Calculated properties

We ran rev-vdW-DF2 on SiCl4(a) → SiCl3(a) + Cl(a) on Si-terminated t-WSi2(112) predosed to a coverage of 12.1 O atoms/nm² (1.24 nm² surface supercell) (remark: the barrier may be too high, as the path starts above the reactants' lowest state; the surface itself rearranges; the layer rearranges into a higher form than its reference, and a lower one may exist; may include a further rebuilding of the surface; the barrier may be too low, as DFT didn't follow the whole path) and found that its TS Cl···Si distance (bond cleavage) is 2.80 Å, its absolute value of the transition-state imaginary frequency, frozen slab is 41 1/cm, its net atomic Bader charges summed over the adsorbate in the transition state is -0.55 e and its zero-point vibrational energy correction to the forward reaction barrier is -0.04 eV.
We ran rev-vdW-DF2 on the splitting of surface-bound SiH2Cl2 into adsorbed SiH2Cl and one chlorine adatom on the silicon-terminated (110) face of Mo3Si precovered with 17.7 molybdenum atoms per square nanometer (1.35 nm² surface supercell) (remark: a reactant or product has no intact minimum; further bonds break past the saddle) and found that its TS Cl···Si distance (bond cleavage) is 2.19 Å, its absolute value of the transition-state imaginary frequency, frozen slab is 149 1/cm, its net atomic Bader charges summed over the adsorbate in the transition state is -0.27 e and its zero-point vibrational energy correction to the forward reaction barrier is -0.02 eV.